PET-OMat-S (machine-learned potential) predicts that cubic Ta3Ag (space group No. 221) has an enthalpy of formation of 0.27 eV/atom.
DFT (LDA) gives cubic Na4HI3 (space group No. 221) (remark: doubtful) a hole conductivity effective mass (directional harmonic mean) of 1.826 m_0.